First-principles data

amorphous oxide with a metal composition of In:Ga:Zn = 4:1:1, In atom (neighbours O at 2.07, 2.08, 2.10, 2.18, 2.29 and 2.54 Å; nearest metal Zn at 3.06 Å; 4.94 Å from the defect) at an O vacancy (charge +1; the missing O was bonded to 1 In, 1 Ga and 2 Zn; nearest metals Ga at 1.8 Å, In at 2.3 Å, Zn at 2.3 Å, Zn at 2.5 Å and Zn at 3.4 Å) by LAK on r2SCAN geometries (remark: a learned potential made the glass; it may ionize in a larger cell; this form is never the stable one in HSE06) → Ns↑ − Ns↓ in the atom's PAW sphere 0.005 electrons, np↑ − np↓ within the atomic PAW sphere 0.005 electrons, d-orbital spin population in the atom's PAW sphere 0.001 electrons
non-crystalline In-Zn oxide of metal composition In:Zn = 1:3, Zn atom (neighbours O at 1.92, 1.93 and 2.03 Å; H at 1.61 Å; nearest metal Zn at 2.64 Å; 1.61 Å from the defect) at an O vacancy holding two H (charge +1; as two H on metals; the missing O was bonded to 2 In and 2 Zn; nearest metals Zn at 1.8 Å, Zn at 2.4 Å, In at 2.5 Å, In at 2.6 Å and Zn at 2.7 Å) by DFT-r2SCAN (remark: a learned potential made the glass; the structure isn't a minimum in HSE06; this form is never the stable one in HSE06) → Ns↑ − Ns↓ in the atom's PAW sphere 0.005 electrons, np↑ − np↓ within the atomic PAW sphere 0.012 electrons, d-orbital spin population in the atom's PAW sphere 0.011 electrons
InGaZnO₄ (amorphous), In atom (neighbours O at 2.08, 2.17, 2.35 and 2.48 Å; nearest metal Ga at 2.97 Å; 1.99 Å from the defect) with the most spin in its sphere at an O vacancy holding one H (charge 0; as H on metal; the missing O was bonded to 1 In, 1 Ga and 1 Zn; nearest metals Ga at 1.8 Å, In at 2.0 Å, Zn at 2.5 Å, Zn at 2.8 Å and Ga at 3.6 Å) by LAK on r2SCAN geometries (remark: a learned potential made the glass; it may ionize in a larger cell; this form is never the stable one in HSE06) → Ns↑ − Ns↓ in the atom's PAW sphere 0.192 electrons, np↑ − np↓ within the atomic PAW sphere 0.080 electrons, d-orbital spin population in the atom's PAW sphere 0.003 electrons
Ga₂O₃ (amorphous), Ga atom (neighbours O at 1.83, 1.86, 1.87 and 1.87 Å; nearest metal Ga at 2.78 Å; 4.01 Å from the defect) at an O vacancy (charge +1; the missing O was bonded to 3 Ga; nearest metals Ga at 1.7 Å, Ga at 2.0 Å, Ga at 2.3 Å, Ga at 3.1 Å and Ga at 3.6 Å) by HSE06 on r2SCAN geometries (remark: a learned potential made the glass; this form is never the stable one in HSE06) → Ns↑ − Ns↓ in the atom's PAW sphere 0.004 electrons, np↑ − np↓ within the atomic PAW sphere 0.004 electrons, d-orbital spin population in the atom's PAW sphere 0.000 electrons
amorphous In-Ga-Zn oxide (In:Ga:Zn = 1:3:2), Zn atom (neighbours O at 1.89, 2.03, 2.05 and 2.08 Å; nearest metal Ga at 3.01 Å; 4.73 Å from the defect) at an O vacancy (charge +1; the missing O was bonded to 3 Ga; nearest metals Ga at 1.7 Å, Ga at 1.7 Å, Zn at 3.1 Å, Ga at 3.3 Å and Zn at 3.3 Å) by DFT-r2SCAN (remark: a learned potential made the glass; this form is never the stable one in HSE06) → Ns↑ − Ns↓ in the atom's PAW sphere 0.003 electrons, np↑ − np↓ within the atomic PAW sphere 0.002 electrons, d-orbital spin population in the atom's PAW sphere 0.001 electrons
non-crystalline In-Ga oxide of metal composition In:Ga = 1:5, O atom (neighbours Ga at 1.82 Å (which has 4 O), Ga at 1.87 Å (3 O), Ga at 2.03 Å (5 O); 3.07 Å from the defect) at an O vacancy (charge +1; the missing O was bonded to 3 Ga; nearest metals Ga at 1.7 Å, Ga at 1.9 Å, Ga at 2.3 Å, In at 3.5 Å and Ga at 3.7 Å) by LAK on r2SCAN geometries (remark: a learned potential made the glass; this form is never the stable one in HSE06) → Ns↑ − Ns↓ in the atom's PAW sphere 0.003 electrons, np↑ − np↓ within the atomic PAW sphere 0.067 electrons
amorphous oxide with a metal composition of In:Ga:Zn = 1:1:2, In atom (neighbours O at 2.13, 2.13, 2.16, 2.17 and 2.21 Å; nearest metal Zn at 2.95 Å; 6.56 Å from the defect) at an O vacancy holding one H (charge 0; as H on metal; the missing O was bonded to 1 In and 2 Zn; nearest metals Zn at 1.8 Å, Zn at 2.2 Å, Zn at 2.8 Å, In at 3.0 Å and Zn at 3.3 Å) by LAK on r2SCAN geometries (remark: a learned potential made the glass; it may ionize in a larger cell; this form is never the stable one in HSE06) → Ns↑ − Ns↓ in the atom's PAW sphere 0.004 electrons, np↑ − np↓ within the atomic PAW sphere 0.000 electrons, d-orbital spin population in the atom's PAW sphere 0.000 electrons
amorphous In-Ga-Zn oxide (In:Ga:Zn = 1:4:1), H atom (neighbours Ga at 1.62 Å (which has 3 O), Ga at 1.81 Å (4 O); nearest O at 2.55 and 2.64 Å; H at 2.25 Å) at an O vacancy holding two H (charge +1; as two H on metals; the missing O was bonded to 3 Ga and 1 Zn; nearest metals Ga at 1.8 Å, Ga at 2.0 Å, Ga at 2.4 Å, Zn at 2.5 Å and Ga at 3.5 Å) by HSE06 on r2SCAN geometries (remark: a learned potential made the glass; the structure isn't a minimum in HSE06; this form is never the stable one in HSE06) → Ns↑ − Ns↓ in the atom's PAW sphere 0.007 electrons
amorphous Ga-Zn oxide (Ga:Zn = 1:5), Zn atom (neighbours O at 1.93, 1.99 and 2.01 Å; nearest metal Zn at 2.81 Å; 2.44 Å from the defect) at an O vacancy holding one H (charge 0; as H on metal; the missing O was bonded to 5 Zn; nearest metals Zn at 2.0 Å, Zn at 2.2 Å, Zn at 2.2 Å, Zn at 2.4 Å and Zn at 2.4 Å) by HSE06 on r2SCAN geometries (remark: a learned potential made the glass; it may ionize in a larger cell; this form is never the stable one in HSE06) → Ns↑ − Ns↓ in the atom's PAW sphere 0.055 electrons, np↑ − np↓ within the atomic PAW sphere 0.044 electrons, d-orbital spin population in the atom's PAW sphere 0.013 electrons
amorphous oxide with a metal composition of In:Ga:Zn = 3:2:1, Ga atom (neighbours O at 1.84, 1.86, 1.88 and 1.91 Å; H at 1.91 Å; nearest metal Zn at 2.87 Å; 1.91 Å from the defect) at interstitial H (charge 0; as H on metal; nearest metals Ga at 1.9 Å, In at 2.4 Å, In at 2.5 Å, In at 2.6 Å and Ga at 2.9 Å) by HSE06 on r2SCAN geometries (remark: a learned potential made the glass; this form is never the stable one in HSE06) → Ns↑ − Ns↓ in the atom's PAW sphere -0.011 electrons, np↑ − np↓ within the atomic PAW sphere -0.007 electrons, d-orbital spin population in the atom's PAW sphere 0.020 electrons
non-crystalline In-Ga oxide of metal composition In:Ga = 2:1, In atom (neighbours O at 2.12, 2.12, 2.16, 2.24, 2.27 and 2.38 Å; nearest metal In at 3.18 Å; 6.56 Å from the defect) at an O vacancy holding one H (charge 0; as H on metal; the missing O was bonded to 2 In and 1 Ga; nearest metals Ga at 1.9 Å, In at 2.2 Å, In at 2.3 Å, In at 3.4 Å and In at 3.5 Å) by LAK on r2SCAN geometries (remark: a learned potential made the glass; this form is never the stable one in HSE06) → Ns↑ − Ns↓ in the atom's PAW sphere 0.002 electrons, np↑ − np↓ within the atomic PAW sphere 0.001 electrons, d-orbital spin population in the atom's PAW sphere 0.001 electrons
amorphous oxide with a metal composition of In:Ga:Zn = 1:2:1, H atom (neighbours Zn at 1.94 Å (which has 4 O); nearest O at 2.18 and 2.59 Å) with the most spin in its sphere at interstitial H (charge 0; as H on metal; nearest metals Zn at 1.9 Å, Ga at 2.7 Å, Ga at 3.0 Å, Ga at 3.2 Å and Zn at 3.4 Å) by LAK on r2SCAN geometries (remark: a learned potential made the glass; the structure isn't a minimum in HSE06; this form is never the stable one in HSE06) → Ns↑ − Ns↓ in the atom's PAW sphere 0.304 electrons